reaction Mo(PhMe)2* + O* → Mo(PhMe)* + cyclo[C(CH3)(O)CHCHCHCHCH]* on Mo(110) by harmonic transition-state theory on optB88-vdW//rev-vdW-DF2 (remark: the same calculation in rev-vdW-DF2 missed its lab check on barriers; the path may rise further; only an estimate, as no saddle converged) -> log10 of the forward rate coefficient in s⁻¹ per surface site at 200 °C, for unit coverages of the reactants -0.9, log10 of the forward rate coefficient in s⁻¹ per surface site at 300 °C, for unit coverages of the reactants 1.3, log10 of the forward rate coefficient in s⁻¹ per surface site at 400 °C, for unit coverages of the reactants 2.8, log10(k_rev/s⁻¹) at 300 °C, per site at unit coverages -9.7
reaction Ru(tmm)* + O* → Ru(CH2C(CH)CH2)* + OH* on Ru(10-11), tmm: trimethylenemethane by harmonic transition-state theory on RPBE//rev-vdW-DF2 -> log10 of the forward rate coefficient in s⁻¹ per surface site at 200 °C, for unit coverages of the reactants -1.9, log10 of the forward rate coefficient in s⁻¹ per surface site at 300 °C, for unit coverages of the reactants 0.7, log10 of the forward rate coefficient in s⁻¹ per surface site at 400 °C, for unit coverages of the reactants 2.5, log10(k_rev/s⁻¹) at 300 °C, per site at unit coverages 4.3